{"formula": "NbIrPd", "sg": "Cmcm", "xc": "r2SCAN meta-GGA", "Im ε_inter at ħω = 0.5 eV": 27, "Im ε_inter at ħω = 0.75 eV": 33, "Im ε_inter at ħω = 1 eV": 40, "Im ε_inter at ħω = 1.25 eV": 37, "Im ε_inter at ħω = 1.5 eV": 28, "Im ε_inter at ħω = 2 eV": 30}
{"formula": "ScWB₄", "sg": "Immm", "xc": "r2SCAN meta-GGA", "Im ε_inter at ħω = 3 eV": 12, "Im ε_inter at ħω = 5 eV": 8.5}
{"formula": "Ba₃Pd₂Ge₄", "sg": "C2/m", "xc": "r2SCAN meta-GGA", "Im ε_inter at ħω = 3 eV": 9.2, "Im ε_inter at ħω = 5 eV": 5.5}
{"formula": "Pt₂AgSn", "sg": "Fm3̄m", "xc": "r2SCAN meta-GGA", "Im ε_inter at ħω = 0.5 eV": 13, "Im ε_inter at ħω = 0.75 eV": 4.7, "Im ε_inter at ħω = 1 eV": 2.5, "Im ε_inter at ħω = 1.25 eV": 2.3, "Im ε_inter at ħω = 1.5 eV": 3.8, "Im ε_inter at ħω = 2 eV": 7.3}
{"formula": "CaMgCd4", "sg": "C2/m", "xc": "r2SCAN meta-GGA", "Im ε_inter at ħω = 3 eV": 5.5, "Im ε_inter at ħω = 5 eV": 3.1}
{"formula": "Mg₄Pt₂AlSi", "sg": "P6̄m2", "xc": "r2SCAN meta-GGA", "Im ε_inter at ħω = 0.5 eV": 6.0, "Im ε_inter at ħω = 0.75 eV": 23, "Im ε_inter at ħω = 1 eV": 15, "Im ε_inter at ħω = 1.25 eV": 13, "Im ε_inter at ħω = 1.5 eV": 13, "Im ε_inter at ħω = 2 eV": 18}
{"formula": "rock salt zirconium monophosphide", "xc": "r2SCAN meta-GGA", "Im ε_inter at ħω = 0.5 eV": 29, "Im ε_inter at ħω = 0.75 eV": 16, "Im ε_inter at ħω = 1 eV": 12, "Im ε_inter at ħω = 1.25 eV": 10, "Im ε_inter at ħω = 1.5 eV": 7.5, "Im ε_inter at ħω = 2 eV": 6.5}
{"formula": "Ba₂Mg₄Ga₃Al", "sg": "P4̄m2", "xc": "r2SCAN meta-GGA", "Im ε_inter at ħω = 0.5 eV": 54, "Im ε_inter at ħω = 0.75 eV": 35, "Im ε_inter at ħω = 1 eV": 27, "Im ε_inter at ħω = 1.25 eV": 15, "Im ε_inter at ħω = 1.5 eV": 9.0, "Im ε_inter at ħω = 2 eV": 14}
{"formula": "Ca₆AuIn₂", "sg": "P4₂/mnm", "xc": "r2SCAN meta-GGA", "Im ε_inter at ħω = 0.5 eV": 56, "Im ε_inter at ħω = 0.75 eV": 52, "Im ε_inter at ħω = 1 eV": 56, "Im ε_inter at ħω = 1.25 eV": 33, "Im ε_inter at ħω = 1.5 eV": 25, "Im ε_inter at ħω = 2 eV": 12}
{"formula": "Sr₃Ir₈B₆", "sg": "Fmmm", "xc": "r2SCAN meta-GGA", "Im ε_inter at ħω = 3 eV": 13, "Im ε_inter at ħω = 5 eV": 8.1}
{"formula": "Y₃C₂", "sg": "R3̄c", "xc": "r2SCAN meta-GGA", "Im ε_inter at ħω = 3 eV": 8.4, "Im ε_inter at ħω = 5 eV": 5.2}
{"formula": "PdPt₄Au₄", "sg": "I4/mmm", "xc": "r2SCAN meta-GGA", "Im ε_inter at ħω = 0.5 eV": 76, "Im ε_inter at ħω = 0.75 eV": 53, "Im ε_inter at ħω = 1 eV": 41, "Im ε_inter at ħω = 1.25 eV": 32, "Im ε_inter at ħω = 1.5 eV": 26, "Im ε_inter at ħω = 2 eV": 17}
{"formula": "Ti₂TaSe₆", "sg": "P3̄1m", "xc": "r²SCAN+rVV10", "Im ε_inter at ħω = 3 eV": 5.6, "Im ε_inter at ħω = 5 eV": 9.2}
{"formula": "Ba₂Pd₃Ag", "sg": "R3̄m", "xc": "r2SCAN meta-GGA", "Im ε_inter at ħω = 0.5 eV": 18, "Im ε_inter at ħω = 0.75 eV": 18, "Im ε_inter at ħω = 1 eV": 27, "Im ε_inter at ħω = 1.25 eV": 21, "Im ε_inter at ħω = 1.5 eV": 16, "Im ε_inter at ħω = 2 eV": 15}
{"formula": "Ba₃La₃ScTe₈", "sg": "R3̄m", "xc": "r²SCAN+rVV10", "Im ε_inter at ħω = 3 eV": 4.2, "Im ε_inter at ħω = 5 eV": 6.8}
{"formula": "Nb10Ge6P", "sg": "P-31m", "xc": "r2SCAN meta-GGA", "Im ε_inter at ħω = 0.5 eV": 80, "Im ε_inter at ħω = 0.75 eV": 62, "Im ε_inter at ħω = 1 eV": 47, "Im ε_inter at ħω = 1.25 eV": 36, "Im ε_inter at ħω = 1.5 eV": 34, "Im ε_inter at ħω = 2 eV": 21}
{"formula": "ScTi₂Ta", "sg": "P4/mmm", "xc": "r2SCAN meta-GGA", "Im ε_inter at ħω = 3 eV": 14, "Im ε_inter at ħω = 5 eV": 9.8}
{"formula": "YRuGa₄", "sg": "P2₁/m", "xc": "r2SCAN meta-GGA", "Im ε_inter at ħω = 3 eV": 18, "Im ε_inter at ħω = 5 eV": 8.3}
{"formula": "CaNiGe₂", "sg": "Immm", "xc": "r2SCAN meta-GGA", "Im ε_inter at ħω = 3 eV": 13, "Im ε_inter at ħω = 5 eV": 8.4}
{"formula": "Mn₂Rh₆B", "sg": "Fm3̄m", "xc": "r2SCAN meta-GGA", "Im ε_inter at ħω = 0.5 eV": 166, "Im ε_inter at ħω = 0.75 eV": 92, "Im ε_inter at ħω = 1 eV": 64, "Im ε_inter at ħω = 1.25 eV": 39, "Im ε_inter at ħω = 1.5 eV": 28, "Im ε_inter at ħω = 2 eV": 18}
{"formula": "YPt₆Zn", "sg": "P4/mmm", "xc": "r2SCAN meta-GGA", "Im ε_inter at ħω = 0.5 eV": 38, "Im ε_inter at ħω = 0.75 eV": 41, "Im ε_inter at ħω = 1 eV": 40, "Im ε_inter at ħω = 1.25 eV": 37, "Im ε_inter at ħω = 1.5 eV": 31, "Im ε_inter at ħω = 2 eV": 21}
{"formula": "Ca₂Mg₃Rh₂", "sg": "C2/m", "xc": "r2SCAN meta-GGA", "Im ε_inter at ħω = 0.5 eV": 77, "Im ε_inter at ħω = 0.75 eV": 48, "Im ε_inter at ħω = 1 eV": 25, "Im ε_inter at ħω = 1.25 eV": 18, "Im ε_inter at ħω = 1.5 eV": 15, "Im ε_inter at ħω = 2 eV": 11}
{"formula": "MoCrSi₄", "sg": "P4/mmm", "xc": "r2SCAN meta-GGA", "Im ε_inter at ħω = 3 eV": 17, "Im ε_inter at ħω = 5 eV": 25}
{"formula": "LaRhPdSn", "sg": "P6̄m2", "xc": "r2SCAN meta-GGA", "Im ε_inter at ħω = 3 eV": 8.5, "Im ε_inter at ħω = 5 eV": 7.9}